DFT results

| Compound | Symmetry | Method | Result |
|---|---|---|---|
| AuGeNbO5 | #4 | DFT-r2SCAN | density ρ 7.73 g cm⁻³; energy above the convex hull of competing phases 163 meV per atom; energy of cohesion 5.29 eV per atom |
| GeSb2O7 | #62 | r²SCAN+rVV10 | density ρ 6.05 g cm⁻³; energy above the convex hull of competing phases 48 meV per atom; energy of cohesion 4.53 eV per atom |
| LuGa3O6 | #142 | DFT-r2SCAN | density ρ 7.20 g cm⁻³; energy above the convex hull of competing phases 94 meV per atom; energy of cohesion 5.45 eV per atom |
| BiRu3O9 | #158 | r²SCAN+rVV10 | density ρ 6.85 g cm⁻³; energy above the convex hull of competing phases 132 meV per atom; energy of cohesion 4.74 eV per atom |
| Ti4BeN2 | #63 | DFT-r2SCAN | density ρ 4.68 g cm⁻³; energy above the convex hull of competing phases -6 meV per atom; energy of cohesion 5.87 eV per atom; Fermi-level density of states 0.37 per eV per atom |
| InAlSn3N4 | #6 | r²SCAN+rVV10 | density ρ 5.49 g cm⁻³; energy above the convex hull of competing phases 73 meV per atom; energy of cohesion 4.34 eV per atom; Fermi-level density of states 0.14 per eV per atom |
| MnTi2GeO6 | P1 | r²SCAN+U | density ρ 4.35 g cm⁻³; energy above the convex hull of competing phases 92 meV per atom |
| CuMgCoO3 | #11 | r²SCAN+U | density ρ 5.44 g cm⁻³; energy above the convex hull of competing phases 73 meV per atom |
| K3NaAg4(NO3)4F4 | P1 | DFT-r2SCAN | density ρ 3.70 g cm⁻³; energy above the convex hull of competing phases 26 meV per atom; energy of cohesion 3.62 eV per atom |
| BeB2C2 | #26 | DFT-r2SCAN | density ρ 2.29 g cm⁻³; energy above the convex hull of competing phases 20 meV per atom; energy of cohesion 6.42 eV per atom |
| Ni3Cu | Pm-3m | DFT-r2SCAN | density ρ 9.30 g cm⁻³; energy above the convex hull of competing phases 54 meV per atom; energy of cohesion 4.41 eV per atom; Fermi-level density of states 0.83 per eV per atom |
| Th5Be3Si3 | #38 | DFT-r2SCAN | density ρ 8.77 g cm⁻³; energy above the convex hull of competing phases 51 meV per atom; energy of cohesion 5.52 eV per atom; Fermi-level density of states 0.50 per eV per atom |
| InSbSiSe5 | #7 | r²SCAN+rVV10 | density ρ 5.01 g cm⁻³; energy above the convex hull of competing phases 17 meV per atom; energy of cohesion 3.45 eV per atom |
| TiVO3 | #161 | r²SCAN+U | density ρ 4.69 g cm⁻³ |
| SbTe3 | #1 | r²SCAN+rVV10 | density ρ 6.15 g cm⁻³; energy above the convex hull of competing phases 22 meV per atom; energy of cohesion 2.63 eV per atom |
| CsZnBi | #63 | DFT-r2SCAN | density ρ 4.95 g cm⁻³; energy above the convex hull of competing phases 118 meV per atom; energy of cohesion 1.75 eV per atom |